Computed values

Task: estimate the BEEF-vdW result for a (100)-oriented tetragonal Sc<sub>4</sub>AsS<sub>3</sub> surface (space group No. 139) (d<sub>slab</sub> = 13.1 Å).
Answer: calculated band gap E<sub>g</sub> 0.00 eV

Task: estimate the DFT (r2SCAN) result for orthorhombic SrAu<sub>2</sub>SnS<sub>4</sub> (space group No. 23).
Answer: calculated band gap E<sub>g</sub> 1.34 eV

Q: What does DFT-PBEsol give for hexagonal Zr<sub>4</sub>ZnGaC<sub>2</sub> (space group No. 187)?
A: The calculated band gap E<sub>g</sub> is 0.00 eV.

Q: What does DFT-PBEsol give for orthorhombic Nb<sub>5</sub>V<sub>3</sub>Pd (space group No. 44)?
A: The calculated band gap E<sub>g</sub> is 0.00 eV.

Q: What does DFT (r2SCAN) give for a (010)-oriented orthorhombic RhAsS surface (space group No. 29) (d<sub>slab</sub> = 17.3 Å)?
A: The calculated band gap E<sub>g</sub> is 0.40 eV.
In experiments on bulk RhAsS (phase not stated), the band gap is 1.2 eV.

Q: What does hybrid DFT (HSE06) give for a (100)-oriented orthorhombic K<sub>2</sub>PdS<sub>2</sub> surface (space group No. 55) (d<sub>slab</sub> = 10.2 Å)?
A: The calculated band gap E<sub>g</sub> is 1.19 eV.

Task: estimate the DFT-PBEsol result for rhombohedral CdZn<sub>4</sub>S<sub>2</sub>Te<sub>3</sub> (space group No. 160).
Answer: calculated band gap E<sub>g</sub> 0.40 eV

Task: estimate the HISS result for a (11-20)-oriented rhombohedral KIBr<sub>2</sub> surface (space group No. 166) (d<sub>slab</sub> = 7.9 Å).
Answer: calculated band gap E<sub>g</sub> 3.42 eV

Task: estimate the hybrid DFT (HSE06) result for a (100)-oriented tetragonal HfTiZnGa surface (space group No. 119) (d<sub>slab</sub> = 4.1 Å).
Answer: calculated band gap E<sub>g</sub> 0.00 eV

Q: What does DFT (LDA) give for a sheet of TaPt2S2Se4 (space group Cm) (2 layers)?
A: The calculated band gap E<sub>g</sub> is 0.00 eV.

Task: estimate the r2SCAN+SOC result for a (111)-oriented cubic Pd<sub>3</sub>Ag surface (space group No. 221) (d<sub>slab</sub> = 11.3 Å).
Answer: calculated band gap E<sub>g</sub> 0.00 eV

Task: estimate the hybrid DFT (HSE06) result for the (100) surface of GdAu2Si2 (space group I4/mmm) (6.3 Å film).
Answer: calculated band gap E<sub>g</sub> 0.00 eV

Q: What does HSE03+SOC give for a (11-20)-oriented rhombohedral GaAl<sub>3</sub>PSb<sub>3</sub> surface (space group No. 160) (d<sub>slab</sub> = 8.5 Å)?
A: The calculated band gap E<sub>g</sub> is 1.23 eV.

Q: What does r2SCAN+rVV10 give for a (100)-oriented tetragonal VCr<sub>8</sub> surface (space group No. 139) (d<sub>slab</sub> = 12.7 Å)?
A: The calculated band gap E<sub>g</sub> is 0.00 eV.

Q: What does hybrid DFT (HSE06) give for a (001)-oriented orthorhombic InSn surface (space group No. 59) (d<sub>slab</sub> = 20.1 Å)?
A: The calculated band gap E<sub>g</sub> is 0.00 eV.
In the lab, bulk InSn (phase not stated) shows a band gap of 0 eV (a metal, no gap).

Q: What does hybrid DFT (HSE06) give for monoclinic Mg<sub>2</sub>Zn<sub>4</sub>Se<sub>4</sub>STe (space group No. 8)?
A: The calculated band gap E<sub>g</sub> is 1.99 eV.

Task: estimate the hybrid DFT (HSE06) result for a (010)-oriented monoclinic Ta<sub>3</sub>NbV surface (space group No. 12) (d<sub>slab</sub> = 6.8 Å).
Answer: calculated band gap E<sub>g</sub> 0.00 eV

Q: What does HISS give for tetragonal TaRu<sub>5</sub>Si<sub>4</sub> (space group No. 123)?
A: The calculated band gap E<sub>g</sub> is 0.00 eV.

Task: estimate the N12 result for a (010)-oriented monoclinic CuAlSTe surface (space group No. 9) (d<sub>slab</sub> = 11.9 Å).
Answer: calculated band gap E<sub>g</sub> 1.30 eV

Task: estimate the hybrid DFT (HSE06) result for a (001)-oriented orthorhombic Lu<sub>2</sub>ZrO<sub>5</sub> surface (space group No. 63) (d<sub>slab</sub> = 5.4 Å).
Answer: calculated band gap E<sub>g</sub> 3.96 eV

Task: estimate the DFT-PBEsol result for a (11-20)-oriented rhombohedral SrNiH<sub>6</sub> surface (space group No. 166) (d<sub>slab</sub> = 11.6 Å).
Answer: calculated band gap E<sub>g</sub> 1.58 eV

Q: What does DFT (r2SCAN) give for a 2D sheet of rhombohedral CoSe (space group No. 166) (1-layer-thick film)?
A: The calculated band gap E<sub>g</sub> is 0.00 eV.

Task: estimate the HSE06+D3(BJ) result for a 2D sheet of rhombohedral Nb<sub>3</sub>VTe<sub>8</sub> (space group No. 166) (2-layer-thick film) (remark: not the ground state).
Answer: calculated band gap E<sub>g</sub> 0.00 eV

Task: estimate the vdW-DF3-opt2 result for a (100)-oriented orthorhombic GaAl<sub>2</sub>PAs<sub>2</sub> surface (space group No. 71) (d<sub>slab</sub> = 3.6 Å).
Answer: calculated band gap E<sub>g</sub> 0.25 eV